At the PET-MAD-S 1.6 (machine-learned potential) level, triclinic CsScGeBr3Cl3 (space group P1) shows a volume of 36 Å³ per atom.
At the DFT-PBEsol level, tetragonal InAlP2 (space group P-4m2) (-1.5% equibiaxial strain in (100)) shows a volume of 22 Å³ per atom.
According to DFT-PBEsol, orthorhombic CaCu2O3 (space group Pmmn) has a calculated energy gap of 0.0 eV.
According to DFT-HSE06, monoclinic La6N4TeS (space group C2/m) has a calculated energy gap of 0.0 eV.
According to DFT-PBEsol, orthorhombic Sc4Zn3CdSn4 (space group Imm2) has an E_f of -0.5 eV atom⁻¹.
According to DFT-PBEsol, Hf2Ti3Ir (space group R-3m) has a volume of 17 Å³ per atom.
At the B3LYP level, monoclinic Mg2BN2Br (space group C2/c) (external pressure of 2 GPa) shows a calculated minimum direct band gap of 5.666 eV.
At the DFT-PBEsol level, cubic Zr6PdSb (space group Pm-3) (using the Ti6PdSb cell parameters) shows an electron-phonon coupling parameter of 0.315 and a mean free path of electrons at 300 K of 5.906 nm.
According to r²SCAN+D3(BJ), orthorhombic SeO2 (space group Pmc2_1) (uniaxial strain ∥ [010]: +3%, transverse dimensions constant) has a frequency of the lowest Γ-point optical mode (negative values denote imaginary frequencies) of 45.49 1/cm.
At the DFT-r2SCAN level, rhombohedral Mg2SeTe (space group R3m) ((0001) plane strained biaxially by -3.6%, remaining dimensions unchanged) (remark: without LO-TO splitting) shows a highest-frequency Γ mode without LO–TO splitting of 333 1/cm.
At the AK13 level, tetragonal CsMgBi (space group P4/nmm) shows a calculated energy gap of 1.7 eV.
At the EAM (force field) level, rhombohedral Ti2CoAl3 (space group R-3m) (external pressure of 4 GPa) (remark: doubtful: it relaxed to a cell whose proportions differ from the given one's by over 8%) shows a volume of 15 Å³ per atom.